Crystal; Symmetry; Functional; Volume [Å³/atom]
Ge2(CN2)3; R-3c, no. 167; HSE; 23.1
Sr3TeSe2; P-3m1, no. 164; r²SCAN+rVV10; 32.5
Ag16Sn7MoSe8S15Cl; P1, no. 1; r²SCAN+rVV10; 24.8
Ni16Pt16Ge6Si24BAs; P1, no. 1; r²SCAN; 13.8
KTlZnB2O5; P-1, no. 2; r²SCAN; 15.1
Pb2Sc4N3; P-3m1, no. 164; r²SCAN; 16.8
Ti3Nb3Pb2B; P-62m; GGA-PBEsol; 17.6
Mn3Pd5CuPb; P4/mmm, no. 123; r²SCAN; 15.3